Relaxed structures from a DFT study of interstitial H near the interface of SiO2 on Si(111)

They can include metastable forms and reference structures, such as a clean host or a free molecule. Learned potentials proposed many of the starting structures, and made any amorphous part.

A periodic cell (H7O85Si182, charge -1), relaxed in r2SCAN:
274
Lattice="11.5491 0 0 0 13.3358 0 -0.2515 0.7446 30.4363" pbc="T T T"
Si 9.558 3.627 0.536
Si 7.664 0.187 0.676
Si 11.449 0.272 0.702
Si 1.961 3.433 0.727
Si 0.044 6.905 0.712
Si 3.76 6.94 0.736
Si 9.586 10.245 0.666
Si 1.862 10.273 0.719
Si 5.608 10.33 0.679
Si 3.792 0.37 0.797
Si 5.684 3.598 0.801
Si 7.629 6.861 0.841
Si 7.663 2.463 1.374
Si 11.463 2.502 1.433
Si 7.59 9.168 1.352
Si 1.859 12.512 1.449
Si 1.905 5.708 1.463
Si 9.624 5.808 1.464
Si 11.499 9.135 1.481
Si 3.76 9.155 1.528
Si 9.573 12.448 1.508
Si 5.699 12.518 1.494
Si 5.67 5.817 1.565
Si 3.832 2.496 1.739
Si 7.662 2.474 3.768
Si 11.484 2.491 3.809
Si 1.885 5.771 3.83
Si 9.601 5.803 3.822
Si 11.49 9.141 3.833
Si 7.627 9.157 3.75
Si 1.861 12.494 3.818
Si 5.712 12.497 3.849
Si 5.697 5.821 3.897
Si 3.788 9.155 3.867
Si 9.572 12.468 3.852
Si 3.806 2.487 4.029
Si 9.568 1.367 4.604
Si 7.655 4.698 4.587
Si 11.502 4.694 4.635
Si 1.863 8.012 4.601
Si 9.547 8.04 4.586
Si 5.723 8.056 4.628
Si 3.781 11.386 4.631
Si 7.634 11.358 4.604
Si 11.498 11.364 4.626
Si 1.839 1.363 4.653
Si 5.759 1.368 4.661
Si 3.79 4.72 4.716
Si 7.658 4.708 6.949
Si 1.851 1.362 7.01
Si 5.747 1.366 7.006
Si 9.57 1.369 6.965
Si -0.046 4.703 6.983
Si 3.796 4.715 7.043
Si 1.873 8.027 6.955
Si 9.561 8.04 6.959
Si 5.729 8.052 6.984
Si -0.053 11.367 6.98
Si 3.793 11.382 6.988
Si 7.646 11.358 6.961
Si 9.57 3.594 7.745
Si -0.055 6.933 7.746
Si 7.658 0.236 7.759
Si 11.473 0.247 7.786
Si 3.798 0.268 7.783
Si 1.863 3.59 7.785
Si 5.742 3.599 7.76
Si 3.797 6.944 7.774
Si 7.642 6.927 7.767
Si 1.869 10.248 7.751
Si 5.72 10.271 7.774
Si 9.568 10.258 7.767
Si -0.077 0.248 10.144
Si 3.801 0.271 10.149
Si 1.869 3.596 10.131
Si 5.753 3.602 10.106
Si 9.574 3.601 10.092
Si -0.037 6.937 10.103
Si 3.802 6.936 10.12
Si 7.645 6.933 10.134
Si 1.873 10.245 10.104
Si 5.727 10.272 10.13
Si 9.574 10.267 10.133
Si 7.652 13.571 10.104
Si -0.071 2.485 10.892
Si 3.82 2.521 10.888
Si 7.667 2.454 10.864
Si 1.881 5.819 10.911
Si 5.71 5.814 10.916
Si 9.59 5.829 10.873
Si -0.054 9.149 10.919
Si 3.802 9.153 10.901
Si 7.65 9.162 10.923
Si 1.862 12.463 10.882
Si 5.728 12.488 10.936
Si 9.545 12.48 10.96
Si 7.684 2.445 13.203
Si -0.066 2.491 13.236
Si 3.835 2.555 13.234
Si 9.606 5.833 13.214
Si 3.816 9.145 13.248
Si 1.856 12.451 13.228
Si 1.894 5.819 13.272
Si 5.71 5.802 13.277
Si -0.055 9.146 13.283
Si 7.658 9.166 13.286
Si 5.727 12.498 13.305
Si 9.52 12.495 13.335
Si 1.907 1.379 13.841
Si 7.686 4.672 13.876
Si 5.732 1.419 14.024
Si -0.04 4.709 14.033
Si 1.893 8.042 14.04
Si 5.74 8.031 14.03
Si 3.791 11.362 14.027
Si 9.587 1.393 14.13
Si 9.565 8.033 14.078
Si -0.102 11.377 14.051
Si 3.783 4.739 14.191
Si 7.607 11.356 14.19
Si 1.947 1.362 16.124
Si 7.719 4.66 16.165
Si 5.728 1.485 16.368
Si -0.019 4.727 16.386
Si 5.795 8.003 16.369
Si 9.567 7.989 16.445
Si 1.916 8.056 16.389
Si 3.766 11.364 16.372
Si 11.384 11.381 16.406
Si 9.615 1.434 16.532
Si 3.773 4.759 16.641
Si 7.554 11.344 16.612
Si 0.08 13.633 17.048
Si 3.827 13.613 17.026
Si 7.666 6.752 17.137
Si 1.779 10.298 17.064
Si 7.599 13.665 17.147
Si 1.816 3.466 17.155
Si 5.829 3.737 17.175
Si 0.002 6.95 17.17
Si 9.596 3.717 17.256
Si 3.866 7.082 17.319
Si 5.565 10.152 17.292
Si 9.506 10.179 17.297
H 3.764 13.65 18.506
O 7.622 6.215 18.644
O 0.572 13.767 18.627
O 1.501 2.994 18.724
O 6.144 4.025 18.741
O 1.639 10.343 18.692
O 7.352 0.518 18.77
O 9.68 3.964 18.886
O 4.011 7.527 18.926
O 5.208 9.889 18.906
O 9.549 9.952 18.948
Si 1.169 1.631 19.541
Si 0.128 6.873 19.519
Si 6.513 5.239 19.832
H 1.182 5.914 19.922
H 5.874 6.543 19.94
Si 4.465 8.791 19.879
O 10.219 6.344 20.049
O 7.893 11.633 20.033
O 0.544 8.359 20.097
Si 1.558 9.631 20.131
Si 7.972 13.241 20.111
Si 9.46 4.894 20.225
O 2.503 1.117 20.291
O 9.508 13.703 20.251
Si 8.85 10.365 20.35
O 3.078 9.288 20.551
O 0.05 1.889 20.668
O 7.91 4.864 20.655
O 5.311 4.602 20.965
O 7.941 9.211 21.017
O 5.432 8.575 21.176
O 1.023 10.752 21.156
Si 10.533 0.902 21.375
O 9.961 10.755 21.444
O 7.178 13.771 21.379
O 4.749 1.42 21.537
O 10.262 4.241 21.483
Si 3.155 1.515 21.704
Si 6.682 9.149 22.039
Si 11.349 11.335 22.01
O 11.285 12.949 22.001
O 2.692 3.013 22.139
Si 6.019 0.892 22.364
Si 5.086 5.192 22.418
O 9.795 1.826 22.488
O 1.411 7.078 22.577
O 6.377 10.628 22.638
O 6.488 5.943 22.74
O 3.847 6.233 22.736
Si 10.376 3.328 22.792
O 2.646 13.826 22.867
H 0.649 7.509 22.968
O 6.619 2.012 23.343
O 0.339 3.077 23.254
O 5.556 12.99 23.274
O 7.053 8.317 23.393
Si 1.886 3.359 23.512
O -0.006 10.832 23.524
O 4.942 4.038 23.567
Si 2.466 6.35 23.572
Si 6.052 11.595 23.88
O 2.045 4.86 24.002
Si 6.929 6.821 23.989
O 9.693 4.051 24.056
Si 6.022 3.126 24.326
Si 2.303 0.755 24.436
O 8.339 6.285 24.621
O 2.41 2.351 24.677
O 0.787 13.647 24.733
O 4.836 11.062 24.799
H 9.887 13.111 24.834
O 7.271 3.937 24.923
Si 0.725 10.589 24.931
O 2.302 10.914 24.912
O 7.332 11.822 24.864
O 2.405 7.121 25.018
Si 8.652 4.74 25.051
O 5.735 6.639 25.094
O 0.617 9.024 25.268
O 3.337 13.268 25.369
O 5.242 2.482 25.587
Si 3.554 11.676 25.568
Si 11.117 13.071 25.622
O 0.007 11.548 26.019
Si 1.499 7.934 26.074
Si 7.525 12.034 26.457
O 9.185 4.669 26.587
Si 5.706 6.218 26.654
O 0.36 7.149 26.949
O 8.932 11.36 26.908
O 7.47 13.6 26.857
O 5.738 4.645 27.006
O 10.904 13.944 26.959
Si 5.131 3.145 27.053
O 7.051 6.911 27.187
O 2.499 8.598 27.167
O 3.752 11.426 27.162
O 6.362 11.29 27.267
O 4.368 6.761 27.352
O 3.627 3.227 27.602
O 8.506 2.441 27.784
O 10.966 3.136 27.822
O 10.624 9.392 27.758
O 1.552 1.694 27.927
Si 9.462 3.727 27.871
Si 7.352 1.366 28.033
Si -0.05 1.623 28.048
O 5.957 2.174 28.046
Si 3.774 8.089 28.023
O 4.923 9.22 28.003
Si 5.016 10.831 27.986
O 9.488 7.059 28.093
Si 10.919 7.809 28.054
O 8.054 9.224 28.142
Si 9.291 10.277 28.053
Si 7.977 7.613 28.265
Si 2.669 2.564 28.701
O 9.252 4.455 29.313
O 11.065 1.05 29.497
O 0.031 7.654 29.516
O 3.36 7.748 29.536
O 9.44 11.063 29.456
O 5.053 11.341 29.512
O 7.498 14.005 29.482
O 3.492 1.513 29.628
O 1.972 3.757 29.573
O 7.296 7.263 29.672
H 1.634 10.98 29.662
H 5.258 4.378 29.759

A periodic cell (H7O85Si182, charge -1), relaxed in r2SCAN:
274
Lattice="11.5491 0 0 0 13.3358 0 -0.2515 0.7446 30.4363" pbc="T T T"
Si 9.598 3.704 0.551
Si 7.59 0.249 0.738
Si 11.431 0.318 0.681
Si 0.034 6.947 0.721
Si 3.775 6.998 0.724
Si 1.852 10.312 0.717
Si 9.584 10.296 0.654
Si 5.589 10.378 0.668
Si 3.765 0.425 0.793
Si 1.948 3.492 0.758
Si 5.679 3.632 0.804
Si 7.639 6.894 0.792
Si 7.581 9.205 1.314
Si 7.675 2.531 1.374
Si 1.836 12.553 1.437
Si 11.461 2.537 1.457
Si 1.909 5.768 1.459
Si 5.677 5.858 1.539
Si 9.619 5.864 1.494
Si 3.751 9.201 1.537
Si 11.488 9.178 1.481
Si 9.541 12.503 1.482
Si 5.648 12.552 1.536
Si 3.824 2.54 1.75
Si 7.609 9.18 3.725
Si 7.653 2.507 3.77
Si 11.467 2.509 3.826
Si 1.876 5.8 3.827
Si 9.585 5.833 3.841
Si 11.473 9.164 3.831
Si 1.838 12.517 3.811
Si 9.546 12.497 3.833
Si 5.691 5.846 3.878
Si 3.768 9.177 3.874
Si 5.671 12.512 3.878
Si 3.792 2.509 4.037
Si 9.547 1.387 4.61
Si 7.639 4.723 4.595
Si 11.491 4.718 4.636
Si 1.843 8.033 4.607
Si 5.71 8.077 4.617
Si 9.526 8.069 4.587
Si 7.612 11.378 4.595
Si 11.471 11.389 4.614
Si 1.823 1.381 4.658
Si 5.746 1.39 4.663
Si 3.782 4.745 4.706
Si 3.743 11.401 4.65
Si 1.828 1.363 7.012
Si 5.725 1.369 7.008
Si 9.544 1.374 6.971
Si 3.778 4.722 7.034
Si 7.634 4.715 6.954
Si 11.482 4.71 6.984
Si 1.845 8.031 6.961
Si 5.708 8.057 6.974
Si 9.536 8.051 6.959
Si 3.756 11.38 7.003
Si 7.622 11.364 6.958
Si 11.465 11.375 6.969
Si 9.547 3.6 7.748
Si 7.635 0.24 7.77
Si 11.448 0.248 7.786
Si 3.773 0.267 7.785
Si 1.844 3.593 7.777
Si 5.719 3.6 7.758
Si 3.776 6.947 7.769
Si 7.619 6.933 7.766
Si 11.465 6.938 7.753
Si 1.825 10.249 7.758
Si 5.694 10.272 7.768
Si 9.542 10.264 7.765
Si 3.768 0.249 10.149
Si 1.844 3.582 10.121
Si 5.724 3.583 10.1
Si 9.546 3.593 10.097
Si -0.073 6.926 10.113
Si 3.774 6.921 10.114
Si 7.616 6.924 10.132
Si 1.817 10.228 10.11
Si 5.696 10.255 10.125
Si 9.543 10.255 10.13
Si 7.625 13.562 10.12
Si 11.44 13.567 10.143
Si 3.79 2.498 10.879
Si 7.639 2.45 10.879
Si 11.453 2.468 10.88
Si 1.852 5.803 10.9
Si 5.684 5.792 10.904
Si 9.553 5.819 10.886
Si 3.756 9.142 10.878
Si 7.623 9.15 10.923
Si 1.825 12.443 10.889
Si 5.697 12.466 10.931
Si 11.444 9.129 10.951
Si 9.517 12.459 10.97
Si 7.654 2.433 13.224
Si -0.092 2.457 13.221
Si 3.804 2.508 13.22
Si 9.568 5.817 13.234
Si 3.748 9.123 13.215
Si 1.812 12.411 13.236
Si 1.863 5.787 13.259
Si 5.677 5.766 13.26
Si 7.626 9.141 13.286
Si 11.426 9.108 13.328
Si 5.692 12.452 13.295
Si 9.488 12.451 13.347
Si 1.874 1.339 13.84
Si 7.654 4.665 13.926
Si 5.681 8.011 13.943
Si 5.704 1.369 14.003
Si -0.072 4.674 14.008
Si 1.842 8.005 14.036
Si 3.751 11.324 14.025
Si 9.562 1.355 14.108
Si 11.412 11.34 14.098
Si 3.754 4.689 14.159
Si 9.492 7.991 14.163
Si 7.566 11.322 14.205
Si 1.914 1.297 16.124
Si 7.682 4.61 16.236
Si 5.702 1.359 16.34
Si 5.665 7.981 16.254
Si -0.046 4.672 16.351
Si 1.848 7.985 16.381
Si 3.718 11.286 16.37
Si 9.594 1.355 16.496
Si 11.345 11.309 16.466
Si 3.753 4.669 16.591
Si 9.447 7.917 16.572
Si 7.5 11.277 16.631
Si 3.789 13.529 17.015
Si 1.786 3.412 17.127
Si 5.785 3.582 17.127
Si 1.75 10.215 17.102
Si 0.057 13.575 17.071
Si 9.601 3.621 17.227
Si 7.418 6.731 17.161
Si -0.063 6.877 17.168
Si 7.592 13.596 17.159
Si 3.808 6.971 17.256
Si 5.506 10.069 17.304
Si 9.437 10.14 17.376
H 3.759 13.568 18.493
O 0.541 13.777 18.643
O 1.475 2.995 18.709
O 6.137 3.788 18.728
O 6.867 6.376 18.691
O 1.685 10.222 18.731
O 7.423 0.537 18.77
O 9.735 3.839 18.864
O 4.046 7.295 18.855
O 5.155 9.712 18.877
O 9.452 10.004 19.014
Si 1.202 1.624 19.537
Si 0.142 6.757 19.501
Si 6.534 5.083 19.641
H 1.172 5.768 19.896
Si 4.535 8.52 19.866
O 10.218 6.216 20.013
O 0.565 8.223 20.091
O 2.588 1.119 20.19
Si 9.506 4.757 20.198
Si 1.625 9.466 20.157
O 7.956 11.77 20.201
Si 8.048 13.367 20.162
O 9.583 0.509 20.271
O 7.913 4.815 20.437
O 3.126 9.025 20.53
Si 8.774 10.39 20.46
O 5.276 5.206 20.655
O 0.183 1.872 20.756
O 5.595 8.108 20.984
O 7.755 9.283 20.975
O 1.085 10.569 21.197
O 7.281 0.74 21.362
Si 10.653 0.865 21.423
O 4.785 1.43 21.516
O 10.147 4.108 21.512
O 10.004 10.621 21.482
Si 3.188 1.488 21.638
O 11.361 12.834 21.897
H 5.186 10.054 22.038
Si -0.151 11.218 22
O 2.683 2.973 22.071
Si 6.468 9.283 22.066
Si 5.18 5.401 22.259
Si 6.038 0.862 22.355
O 10.015 1.734 22.643
O 1.421 6.905 22.645
O 6.647 5.892 22.685
O 3.952 6.36 22.736
O 2.654 13.774 22.759
Si 10.416 3.302 22.876
H 0.685 7.369 23.049
O 7.157 10.631 22.976
O 5.652 12.796 23.005
O 5.066 3.996 23.076
O 0.405 3.361 23.282
O 6.784 8.302 23.399
O 6.473 1.862 23.537
Si 1.983 3.369 23.487
O 0.077 10.833 23.543
Si 2.588 6.331 23.618
Si 6.327 11.616 23.888
Si 6.915 6.829 23.959
O 9.656 4 24.105
O 2.393 4.798 24.051
Si 5.932 3.218 24.192
Si 2.353 0.686 24.338
O 2.421 2.276 24.596
O 8.339 6.305 24.607
O 0.845 13.582 24.668
O 7.2 3.971 24.831
O 2.459 10.863 24.835
O 5.052 11.057 24.759
Si 0.871 10.575 24.909
H 9.973 12.996 24.85
Si 8.592 4.749 25.04
O 7.362 12.242 24.983
O 5.735 6.477 25.06
O 2.492 7.105 25.053
O 0.721 9.011 25.245
O 3.454 13.235 25.219
O 4.955 2.911 25.439
Si 3.725 11.65 25.455
Si 11.214 13.005 25.614
O 0.19 11.518 26.039
Si 1.593 7.952 26.089
Si 7.648 12.201 26.548
O 9.061 4.661 26.599
Si 5.759 6.248 26.656
O 9.023 11.392 26.887
O 11.008 13.907 26.936
Si 5.076 3.284 26.994
O 0.453 7.186 26.98
O 7.779 13.73 27.033
O 5.846 4.705 27.14
O 7.071 7.056 27.108
O 3.872 11.469 27.07
O 2.588 8.662 27.155
O 4.432 6.821 27.354
O 6.479 11.469 27.381
O 10.859 3.106 27.725
O 3.619 3.396 27.661
O 5.855 2.099 27.762
O 10.692 9.436 27.772
O 1.549 1.816 27.912
Si 9.421 3.813 27.927
Si -0.048 1.649 28.01
O 9.522 7.113 27.982
Si 10.962 7.845 28.038
Si 3.871 8.172 28.009
O 5.033 9.294 27.965
Si 5.099 10.914 27.967
Si 7.287 1.467 28.113
Si 9.361 10.328 28.051
O 8.336 2.663 28.168
Si 8.022 7.676 28.215
O 8.117 9.289 28.172
Si 2.656 2.669 28.714
O 9.436 4.635 29.339
O 9.494 11.132 29.45
O 11.073 1.103 29.475
O 0.004 7.659 29.527
O 3.439 7.853 29.525
O 5.001 11.382 29.51
O 7.22 0.75 29.553
O 3.477 1.601 29.63
O 1.929 3.831 29.601
O 7.366 7.268 29.625
H 1.624 11.006 29.662
H 5.253 4.377 29.762

A periodic cell (H7O85Si182, charge -1), relaxed in r2SCAN:
274
Lattice="11.5491 0 0 0 13.3358 0 -0.2515 0.7446 30.4363" pbc="T T T"
Si 9.544 3.632 0.546
Si 7.62 0.197 0.646
Si 11.442 0.281 0.688
Si 1.956 3.45 0.729
Si 0.038 6.908 0.725
Si 3.765 6.935 0.729
Si 1.852 10.276 0.714
Si 5.606 10.343 0.677
Si 9.585 10.264 0.664
Si 3.782 0.388 0.778
Si 5.673 3.6 0.805
Si 7.619 6.86 0.836
Si 7.587 9.172 1.342
Si 7.649 2.464 1.377
Si 11.457 2.509 1.428
Si 1.851 12.52 1.435
Si 1.902 5.719 1.472
Si 9.614 5.812 1.471
Si 11.49 9.141 1.484
Si 3.755 9.155 1.511
Si 5.676 12.526 1.505
Si 9.546 12.471 1.481
Si 5.665 5.816 1.575
Si 3.819 2.501 1.743
Si 7.613 9.155 3.748
Si 7.645 2.468 3.772
Si 11.47 2.491 3.808
Si 1.873 5.771 3.839
Si 9.586 5.8 3.828
Si 11.475 9.14 3.836
Si 1.847 12.494 3.81
Si 9.548 12.474 3.834
Si 5.685 5.816 3.906
Si 3.773 9.148 3.859
Si 5.69 12.494 3.859
Si 3.791 2.485 4.033
Si 9.553 1.367 4.605
Si 7.641 4.692 4.593
Si 11.488 4.692 4.641
Si 1.847 8.01 4.61
Si 9.531 8.036 4.59
Si 5.708 8.052 4.631
Si 3.758 11.377 4.635
Si 7.618 11.357 4.606
Si 11.477 11.368 4.615
Si 1.822 1.361 4.655
Si 5.742 1.364 4.668
Si 3.776 4.716 4.723
Si 1.831 1.356 7.013
Si 5.726 1.355 7.012
Si 9.553 1.363 6.969
Si 3.776 4.706 7.05
Si 7.638 4.696 6.956
Si 11.482 4.695 6.992
Si 1.849 8.017 6.968
Si 5.706 8.04 6.991
Si 9.54 8.028 6.963
Si 7.626 11.349 6.971
Si 3.765 11.367 6.996
Si 11.472 11.363 6.975
Si 7.642 0.232 7.768
Si 11.455 0.241 7.79
Si 3.775 0.256 7.784
Si 1.843 3.584 7.797
Si 5.721 3.587 7.764
Si 9.55 3.586 7.757
Si 3.773 6.931 7.79
Si 7.622 6.914 7.775
Si 11.469 6.922 7.765
Si 1.834 10.236 7.762
Si 9.55 10.245 7.769
Si 5.695 10.257 7.78
Si 3.775 0.253 10.15
Si 1.845 3.59 10.146
Si 5.726 3.583 10.108
Si 9.55 3.59 10.108
Si -0.073 6.919 10.129
Si 3.768 6.913 10.141
Si 7.62 6.913 10.144
Si 1.826 10.222 10.12
Si 5.696 10.247 10.139
Si 9.554 10.24 10.136
Si 7.636 13.565 10.117
Si 11.454 13.575 10.149
Si 3.793 2.502 10.894
Si 7.641 2.453 10.887
Si 11.457 2.478 10.906
Si 5.686 5.789 10.923
Si 9.555 5.809 10.912
Si 3.757 9.132 10.909
Si 7.627 9.142 10.927
Si 1.837 12.444 10.888
Si 5.709 12.469 10.919
Si 9.531 12.454 10.948
Si 1.842 5.808 10.95
Si 11.457 9.12 10.971
Si 7.654 2.445 13.233
Si 3.804 2.531 13.241
Si 1.834 12.424 13.233
Si -0.086 2.488 13.252
Si 1.837 5.814 13.323
Si 5.676 5.771 13.283
Si 9.568 5.81 13.267
Si 3.744 9.116 13.255
Si 7.633 9.135 13.289
Si 5.715 12.469 13.277
Si 9.514 12.452 13.313
Si -0.106 9.1 13.357
Si 1.877 1.352 13.847
Si 5.705 1.38 14.006
Si 7.646 4.67 13.97
Si 5.689 8.013 13.975
Si 3.784 11.339 14.003
Si 9.567 1.349 14.076
Si -0.086 4.692 14.119
Si -0.114 11.345 14.076
Si 3.739 4.723 14.187
Si 1.847 8.023 14.156
Si 9.495 7.987 14.175
Si 7.597 11.333 14.164
Si 1.921 1.339 16.129
Si 5.697 1.385 16.343
Si 7.667 4.605 16.29
Si 5.689 7.985 16.293
Si 3.783 11.321 16.336
Si 9.598 1.341 16.444
Si 11.394 11.332 16.433
Si -0.092 4.734 16.495
Si 1.807 8.031 16.538
Si 3.722 4.748 16.623
Si 9.466 7.893 16.575
Si 7.574 11.31 16.575
Si 3.791 13.555 17.015
Si 5.719 3.612 17.123
Si 1.819 10.313 17.119
Si 0.064 13.593 17.05
Si 7.601 13.614 17.134
Si 1.775 3.455 17.156
Si 7.435 6.726 17.229
Si 5.613 10.125 17.241
Si 9.564 3.549 17.259
Si 9.501 10.132 17.298
Si -0.098 6.93 17.395
Si 3.817 7.072 17.359
H 3.756 13.582 18.495
O 0.527 13.789 18.631
O 1.545 2.982 18.737
O 1.871 10.601 18.729
O 7.444 0.499 18.76
O 5.926 3.805 18.751
O 6.862 6.351 18.76
O 9.55 3.48 18.911
O 4.159 7.489 18.947
O 5.412 9.833 18.869
O 9.565 9.967 18.95
Si 1.19 1.621 19.538
O 9.895 5.999 19.583
Si 6.446 5.045 19.665
O 1.014 8.346 19.747
Si 11.374 7.03 19.81
Si 4.637 8.773 19.857
Si 9.358 4.603 20.105
Si 1.791 9.683 20.073
O 7.951 11.651 20.101
Si 8.045 13.258 20.127
O 2.526 1.062 20.259
H 0.723 5.954 20.299
O 9.578 13.705 20.307
Si 8.932 10.39 20.374
O 7.766 4.586 20.459
O 3.332 9.426 20.526
O 0.115 1.908 20.703
O 5.225 5.32 20.71
H 10.634 7.765 20.882
O 5.618 8.46 21.133
O 8.057 9.241 21.086
O 1.166 10.664 21.203
Si 10.642 0.871 21.406
O 10.088 10.784 21.408
O 7.23 13.845 21.36
O 4.779 1.423 21.5
O 10.074 4.163 21.488
Si 3.18 1.489 21.663
O -0.094 12.926 21.95
Si -0.062 11.307 21.99
O 2.72 2.998 22.056
Si 6.77 9.149 22.056
Si 6.05 0.91 22.341
Si 5.178 5.513 22.311
O 9.948 1.751 22.586
O 1.554 7.224 22.567
O 6.342 10.612 22.615
O 6.659 6.057 22.662
Si 10.384 3.312 22.806
O 3.994 6.509 22.813
H 0.635 7.387 22.786
O 2.687 13.83 22.854
O 0.386 3.326 23.169
O 5.066 4.135 23.163
O 5.61 12.999 23.243
O 6.606 2.041 23.338
Si 1.95 3.437 23.419
O 7.147 8.383 23.454
O 0.042 10.853 23.53
Si 2.557 6.471 23.576
O 2.266 4.923 23.883
Si 6.067 11.596 23.858
Si 7.056 6.865 23.989
O 9.692 3.965 24.106
Si 5.992 3.269 24.159
Si 2.307 0.801 24.405
O 2.387 2.405 24.599
O 8.454 6.302 24.612
O 0.789 13.697 24.698
O 7.226 4.048 24.827
O 4.846 11.119 24.798
O 7.359 11.788 24.838
H 9.896 13.127 24.825
Si 0.753 10.62 24.943
O 2.327 10.95 24.934
Si 8.662 4.737 25.046
O 5.83 6.605 25.044
O 2.414 7.14 25.061
O 0.63 9.063 25.31
O 5.068 2.784 25.394
O 3.336 13.33 25.364
Si 3.57 11.738 25.571
Si 11.132 13.107 25.603
O 0.035 11.595 26.019
Si 1.501 7.963 26.102
Si 7.557 12.009 26.43
O 9.12 4.649 26.6
Si 5.755 6.264 26.626
O 7.531 13.578 26.82
Si 5.102 3.237 26.943
O 8.957 11.329 26.887
O 10.924 13.99 26.935
O 5.789 4.703 27.034
O 0.364 7.159 26.959
O 7.074 7.006 27.153
O 2.493 8.621 27.207
O 3.783 11.492 27.164
O 4.398 6.826 27.268
O 6.387 11.29 27.255
O 3.632 3.301 27.586
O 5.928 2.14 27.786
O 8.497 2.428 27.832
O 10.95 3.164 27.826
O 10.644 9.399 27.789
O 1.563 1.752 27.913
Si 9.435 3.726 27.89
Si 7.32 1.358 27.969
Si -0.039 1.658 28.038
Si 3.792 8.107 28.019
O 4.917 9.26 28.022
Si 5.034 10.869 27.987
O 9.493 7.069 28.101
Si 10.928 7.813 28.071
Si 9.317 10.293 28.073
O 8.078 9.249 28.219
Si 7.989 7.636 28.283
Si 2.686 2.617 28.687
O 9.228 4.468 29.323
O 7.348 14.036 29.445
O 11.083 1.065 29.48
O 0.038 7.641 29.53
O 3.413 7.695 29.524
O 9.465 11.116 29.454
O 5.079 11.383 29.51
O 3.513 1.561 29.612
O 1.983 3.797 29.572
O 7.284 7.241 29.667
H 1.615 10.978 29.657
H 5.252 4.369 29.761
